At the r²SCAN+rVV10 level, Cd_{Mg} (next to 12 Mg) in Au1 Mg7 (Fm-3m, #225) (site fraction 1/56) (remark: doubtful) shows a DOS within ~0.4 eV of E_F of 0.450 states/eV per atom.
According to PBEsol, Mo_{Nb} in As1 Nb1 Sc1 (P4/nmm, #129) (site fraction 1/8) has a DOS within ~0.4 eV of E_F of 0.613 states/eV per atom.
At the LDA (VWN) level, Mo1 N1 Ta1 (P4/nmm, #129) shows a DOS within ~0.4 eV of E_F of 0.282 states/eV per atom.
At the mBEEF level, Cr substituting for Mn in TaNbMoMn (P4mm) (1 in 8) shows a DOS within ~0.4 eV of E_F of 0.659 states/eV per atom.
At the HSE12s level, Sc_{Mo} in WC-type MoN (P-6m2, #187) (Sc doping level: 12.5%) shows a DOS within ~0.4 eV of E_F of 0.347 states/eV per atom.
At the r2SCAN level, Al substituting for Fe in Fe2PtNi (I4/mmm) (1 in 16) shows a DOS within ~0.4 eV of E_F of 0.574 states/eV per atom, a spin polarisation of the electronic states near the Fermi level of -56.64 % and a largest atomic spin magnetic moment of 3.159 μ_B.
At the PBEsol level, Pt_{Co} in Co1 Sn2 (I4/mcm, #140) (site fraction 1/8) shows a DOS within ~0.4 eV of E_F of 0.509 states/eV per atom.
According to r2SCAN, Ho1 Pt1 Sb1 (F-43m, #216) has a DOS within ~0.4 eV of E_F of 1.582 states/eV per atom, a spin polarisation of the electronic states near the Fermi level of -80.70 % and a largest atomic spin magnetic moment of 3.644 μ_B.
At the PBEsol level, neutral In_{W} in In3 Ti4 W1 (P4/mmm, #123) (periodic cell with 32 atoms) shows a DOS within ~0.4 eV of E_F of 0.780 states/eV per atom.
According to PBEsol, neutral V_{Co} in Al2 Co1 Mn2 Ni2 Pt1 (P-4m2, #115) (periodic cell with 32 atoms) has a DOS within ~0.4 eV of E_F of 0.512 states/eV per atom, a spin polarisation of the electronic states near the Fermi level of 8.77 %, a total spin moment per cell of 32.19 μ_B and a largest atomic spin magnetic moment of 3.302 μ_B.
At the N12 level, neutral V_{Ti} (site 1 of 3) in Nb1 Ru6 Ta2 Ti3 (P4mm, #99) (periodic cell with 24 atoms) shows a DOS within ~0.4 eV of E_F of 0.670 states/eV per atom.
At the HSE06 level, Ba3 Ca1 Mg2 (P4/mmm, #123) shows a DOS within ~0.4 eV of E_F of 0.939 states/eV per atom.
At the r2SCAN level, neutral V_{Te} (site 4 of 6) in Hf1 Pt1 Te6 Zr1 (P3m1, #156) (periodic cell with 36 atoms) shows a DOS within ~0.4 eV of E_F of 0.301 states/eV per atom.
At the WC level, AlB2-type YSi2 shows a DOS within ~0.4 eV of E_F of 0.527 states/eV per atom.
According to r²SCAN+SOC, Nb_{Mo} (next to 4 Mo, 2 Ta and 2 W) in Mo3 Ta2 W3 (Pmm2, #25) (site fraction 1/12) has a DOS within ~0.4 eV of E_F of 0.452 states/eV per atom.
According to HSE06, TaNbMo2 (P4/mmm) has a DOS within ~0.4 eV of E_F of 0.586 states/eV per atom.
According to PBEsol, neutral V_{La} in La1 Ni1 O3 (Imma, #74) (periodic cell with 40 atoms) has a DOS within ~0.4 eV of E_F of 0.529 states/eV per atom, a total spin moment per cell of 0.000 μ_B and a largest atomic spin magnetic moment of 0.000 μ_B.
According to r2SCAN, B8 Cr1 Nb1 (C2/m, #12) has a DOS within ~0.4 eV of E_F of 0.222 states/eV per atom, a Hill shear modulus of 217.9 GPa, a modulus of elasticity (Hill average) of 511.5 GPa, a mixing energy relative to CrB4 and NbB4 in the Immm structure of 56.12 meV/atom, a Poisson's ratio (Voigt–Reuss–Hill average) of 0.174 and an aggregate compressional wave velocity V_P of 10.91 km/s.
According to r²SCAN+D3(BJ)-ATM, neutral C_{i} in Au1 In8 Y2 (P4/mmm, #123) (periodic cell with 33 atoms) has a DOS within ~0.4 eV of E_F of 0.377 states/eV per atom.
According to r2SCAN, neutral Ti_{i} in C1 O4 Ti8 (P-4m2, #115) (periodic cell with 26 atoms) has a DOS within ~0.4 eV of E_F of 0.549 states/eV per atom.
At the HISS level, a neutral Ni-on-Pt antisite in PtPdNi2Si2 (P4mm) (24-atom cell) shows a DOS within ~0.4 eV of E_F of 0.119 states/eV per atom.
At the AM05 level, Br_{O} in pyrite-type RuO2 (site fraction 1/16) shows a DOS within ~0.4 eV of E_F of 0.551 states/eV per atom.
At the HSE06 level, Pd substituting for Ta (7-fold site) in Ta3B4 (Immm) (1 in 15) shows a DOS within ~0.4 eV of E_F of 0.196 states/eV per atom.
At the r2SCAN level, O5 Ti4 (I4/m, #87) shows a DOS within ~0.4 eV of E_F of 0.475 states/eV per atom.
According to PBEsol, Cu2 Te1 Y2 (P-6m2, #187) has a DOS within ~0.4 eV of E_F of 0.621 states/eV per atom.
According to LDA, Mo_{Hf} (14-fold site) in Co1 Hf6 P2 (P31m, #157) (site fraction 1/18) has a DOS within ~0.4 eV of E_F of 0.716 states/eV per atom.
According to optB88-vdW, Ag2 Al1 Y3 (P4/mmm, #123) has a DOS within ~0.4 eV of E_F of 0.777 states/eV per atom.
At the LAK level, vanadium at the Cr position in C15 NbCr2 (Fd-3m, #227) (site fraction 1/16) shows a DOS within ~0.4 eV of E_F of 0.891 states/eV per atom.
According to v2-sregTM, Sn5Ge3Si4 (Pm) has a DOS within ~0.4 eV of E_F of 0.096 states/eV per atom.
According to GAM, Al3 Ni1 Pt1 (P3m1, #156) has a DOS within ~0.4 eV of E_F of 0.264 states/eV per atom and a mixing energy relative to Al3Ni2 and Al3Pt2 in the P-3m1 structure of 5.779 meV/atom.
According to r2SCAN, Au1 In1 Pd2 Sc4 (R-3m, #166) has a DOS within ~0.4 eV of E_F of 0.696 states/eV per atom.
At the PBEsol level, neutral K_{Cs} (next to 3 Bi and 6 Cs) in Bi2 Cs5 K1 (P-6m2, #187) (periodic cell with 32 atoms) shows a DOS within ~0.4 eV of E_F of 0.591 states/eV per atom.